Computed values

diamond cubic Si [Fd-3m], interstitial Ru, charge 0, spin 1, about Td symmetry, nucleus: Ru with 10 Si at 2.43 to 2.74 Å, part of the defect and with the most spin by PBEsol on HSE06 geometries (remark: not checked against measurements) => quadrupole coupling eQVzz/h of ¹⁰¹Ru 0.00 MHz